First-principles data

crystal, symmetry, functional, remark, ω_max(Γ) [cm^-1]
As2BeSn, R3m, DFT (LDA), without LO-TO splitting, 485
Ge3Si2Sn, P3m1, PET-OMAD-S (machine-learned potential), without LO-TO splitting, 381
ordered Sc0.5In0.5N, P4/mmm, SevenNet-0 (machine-learned potential), without LO-TO splitting, 445
C2CrTi, R-3m, PET-OMat-S (machine-learned potential), without LO-TO splitting, 690
CaMgO4, P21/c, DFT-PBEsol, without LO-TO splitting, 896
GeSiW, P4/nmm, PET-MAD-S 1.6 (machine-learned potential), without LO-TO splitting, 403
Mo2Nb2W, Fmm2, MACE-MPA-0 (machine-learned potential), without LO-TO splitting, 233
Al2CoNi, Cmcm, MACE-MPA-0 (machine-learned potential), without LO-TO splitting, 348
WMo2S3Se3, Cm, MACE-MPA-0+D3(BJ) (machine-learned potential), without LO-TO splitting, 422
Cl4I2Li3Na3, P2/m, DFT-PBEsol, without LO-TO splitting, 294
CaGeMg, F-43m, PET-OMat-S (machine-learned potential), without LO-TO splitting, 213
In2PBr, Pmn21, PET-OMAD-S (machine-learned potential), without LO-TO splitting, 316
Al3SiSnY2, Cm, PET-OMAD-S (machine-learned potential), without LO-TO splitting, 325
CuPtSn2, P-3m1, DFT (LDA), without LO-TO splitting, 228
N3NbTa2, Amm2, MACE-MPA-0 (machine-learned potential), without LO-TO splitting, 527
HfTe8W, P422, DFT-PBE, without LO-TO splitting, 172
MoCoNiCu, I-4m2, EAM (force field), without LO-TO splitting, 278
ordered ZnSe0.2Te0.8, R3m, SevenNet-0 (machine-learned potential), without LO-TO splitting, 194
ordered RuP0.5As0.5, Pmc21, SevenNet-l3i5 (machine-learned potential), without LO-TO splitting, 456
N2OSiTi, Cc, MACE-MPA-0+D3(BJ) (machine-learned potential), doubtful: it relaxed to a cell whose proportions differ from the given one's by over 8%; without LO-TO splitting, 929
Al2NbRu4Ti, R-3m, DFT-PBEsol, without LO-TO splitting, 323
HgInAlO4, R3m, MACE-MPA-0 (machine-learned potential), without LO-TO splitting, 616
MoN2Zr, P-6m2, DFT-PBE, without LO-TO splitting, 597
BiF4Na, R-3m, DFT-PBE, without LO-TO splitting, 414
AlN6Sc5, C2/m, DFT-PBE, without LO-TO splitting, 656
In4AlP4As, R3m, DFT-PBEsol, without LO-TO splitting, 427
Mg2Cd3SeTe4, Cm, SevenNet-l3i5 (machine-learned potential), without LO-TO splitting, 244
ordered CuIn0.5Al1.5, Fmm2, PET-OMat-S (machine-learned potential), without LO-TO splitting, 273
CrMo3N4, P-6m2, DFT-PBE, doubtful; without LO-TO splitting, 604
ordered Zr0.5Ti0.5Si, Pmc21, SevenNet-l3i5 (machine-learned potential), without LO-TO splitting, 417
GeSSe, P3m1, MACE-MPA-0+D3(BJ) (machine-learned potential), without LO-TO splitting, 323
Co2Ge3Hf3, Cmcm, SevenNet-l3i5 (machine-learned potential), without LO-TO splitting, 280